crystal & system & functional & remark & result \\
\hline
bare m-HfO₂(1̄11) surface & C atom (bonded to H and 2 C; one of 3 alike) of intact adsorbed pyridine, areal coverage of 0.76 per square nanometer & PBEsol ΔSCF on r²SCAN+rVV10 geometries & not checked against measurements & C 1s core-electron binding-energy shift relative to C bonded to H and 2 C in pyridine vapor, mean over 3 such atoms 0.03 eV \\
a-GaZnO (Ga:Zn = 1:1) & Ga atom (neighbours O at 1.79, 1.83, 1.89 and 1.99 Å; nearest metal Zn at 2.76 Å; 2.69 Å from the defect) at an O vacancy (charge +2; the missing O was bonded to 2 Ga and 1 Zn; nearest metals Ga at 1.8 Å, Zn at 2.5 Å, Ga at 2.6 Å, Ga at 2.7 Å and Ga at 3.4 Å) & r²SCAN & not checked against measurements; a learned potential made the glass; includes a lasting rearrangement of the glass; without the cell's charged background, about 0.2 eV higher per unit of positive charge; with the core hole its sign may differ & initial-state contribution to the Ga 1s binding energy shift from the average over Ga atoms in the defect-free film 1.02 eV; defect-induced initial-state shift in the Ga 1s binding energy of the same atom 0.96 eV \\
hexagonal GaN & B_Ga-Be_Ga pair, ground-state configuration in each charge state & r²SCAN & the pair may not be bound; not checked against measurements & acceptor ionization energy (0/-1) 0.40 eV; pressure coefficient of the (0/-1) charge transition level with respect to the valence band edge -24 meV/GPa; d[EC − ε(0/-1)]/dP 59 meV/GPa \\
a-InGaZnO (In:Ga:Zn = 1:3:6) & Zn atom (bonded to 4 O; 3.49 Å from the defect) at an O vacancy holding one H (charge +1; as H on metal; the missing O was bonded to 1 Ga and 2 Zn; nearest metals Zn at 1.8 Å, Ga at 1.8 Å, Ga at 2.8 Å, Zn at 2.9 Å and Zn at 3.4 Å) & r²SCAN & not checked against measurements; a learned potential made the glass; without the cell's charged background, about 0.2 eV higher per unit of positive charge; with the core hole its sign may differ & initial-state contribution to the Zn 1s binding energy shift from the average over Zn atoms in the defect-free film 0.39 eV; defect-induced initial-state shift in the Zn 1s binding energy of the same atom 0.10 eV \\
amorphous In-Ga-Zn oxide (In:Ga:Zn = 3:2:1) & In atom (bonded to 6 O; to 5 O without the defect; 2.41 Å from the defect) at an O vacancy (charge +2; the missing O was bonded to 1 In and 2 Ga; nearest metals Ga at 1.7 Å, In at 2.4 Å, Ga at 2.9 Å, Ga at 3.0 Å and In at 3.4 Å) & LAK on r²SCAN geometries & such values missed their lab check, which had only other elements; a learned potential made the glass; includes a lasting rearrangement of the glass & ¹¹⁵In nuclear quadrupole coupling constant (C_Q) -148 MHz \\
amorphous Si₃N₄ functionalized with NH₂ (4.3/nm²) and NH (4.3/nm²) & etch step (*N)SiF3 + H2O(g) → *NH + SiF3(OH)(g) (H2O breaking the last Si-N back bond; once the site has reacted with 2 HF), reacting Si initially has nearest neighbors F at 1.57, 1.58 and 1.59 Å and N at 1.68 Å and loses its bond to the one at 1.68 Å, 1.16 nm² cell & RPBE//r²SCAN+rVV10 & not checked against measurements; its edge-sharing tetrahedra may be unusually reactive; one patch of a glass that a learned potential made; one site of one small amorphous model; the reference surface relaxed to a lower form; the surface is metastable, as it has a lower form & ΔE_rxn with reactants and products at infinite separation -1.04 eV \\
bare Cu(111) & C atom (in C6H5CoO; bonded to H, 2 C and Co; one of 5 alike) of the adsorbed product of the step CoCp(CO)2 → Co(C5H5)(CO)* + CO*, coverage 1.14 per nm² & r²SCAN ΔSCF on r²SCAN+rVV10 geometries & not checked against measurements; not fully relaxed in its magnetic state; the product may have lower forms & core-level C 1s binding-energy shift (relative to C bonded to H, 2 C and Co in gaseous CoCp(CO)2, after adding the adsorbate-free surface's work function) -1.74 eV; initial-state part of the C 1s shift (relative to C bonded to H, 2 C and Co in gaseous CoCp(CO)2, after adding the adsorbate-free surface's work function) 0.59 eV; final-state (screening) part of the C 1s shift (relative to C bonded to H, 2 C and Co in gaseous CoCp(CO)2, after adding the adsorbate-free surface's work function) -2.33 eV \\
anatase TiO₂ & F_O-N_O pair, charge +1, spin 1/2, about Cs symmetry, nucleus: O with 3 Ti at 1.91 to 2.00 Å, 2.75 Å from the atom with the most spin, mean of 2 alike & HSE & this charge is never the stable one & a_iso(¹⁷O) -11.2 MHz; anisotropic ¹⁷O hyperfine coupling constant b (A∥ = a + 2b) -5.87 MHz; oxygen-17 quadrupole coupling constant (QCC) 0.98 MHz; asymmetry parameter η 0.64; local spin population from Voronoi analysis 0.035 electrons; s-projected spin magnetization within the atom's PAW sphere 0.002 electrons \\